Calculated properties

* Cu2InGaSe4 (space group I-4): M06-2X calculated direct gap E_g,dir 4.016 eV